Calculated properties

| crystal | symmetry | functional | result |
|---|---|---|---|
| orthorhombic ordered Zr$_{0.25}$Ti$_{0.75}$ | Pmmn | r2SCAN | bare Drude plasma energy 3.31 eV; lowest plasmon energy ħω_pl 9.33 eV; −ε$_1$/ε$_2$ at 633 nm 0.01; solar absorptance at zero transmittance 38 %; T$_{lum}$ (film thickness 10 nm) 16 %; spectral width of the hyperbolic regime 0.00 eV |
| tetragonal Cu$_4$Ge$_3$InLa$_2$ | P$\bar{4}$m2 | r2SCAN | Bader volume averaged over La sites 21.9 Å3; Bader volume averaged over Cu sites 15.5 Å3; Bader volume averaged over In sites 20.7 Å3; Bader volume averaged over Ge sites 20.7 Å3 |